Calculated properties

CdI2-type HfTe$_2$ by r2SCAN+rVV10 => volume 30.9 Å³/atom
Ag$_3$Pb$_2$Ge$_3$P$_6$ (I$\bar{4}$3m) by r²SCAN => volume 21.5 Å³/atom